First-principles data

With optB88-vdW//rev-vdW-DF2, we obtain for O3* → O2* + O* on Rh(211) precovered with 2.8 CH2CHCH2/nm² (slab cell with a surface area of 1.07 nm²) (remark: the same calculation in rev-vdW-DF2 missed its lab check on clean surfaces' barriers; the layer rearranges into a higher form than its reference, and a lower one may exist; no saddle, as the path falls straight to the products; the top lies below the separated reactants or products) an energy of the highest point on the proposed reaction path with respect to the isolated adsorbed products of 2.48 eV and an apparent barrier along the proposed path, referenced to the gas-phase reactant of -2.93 eV.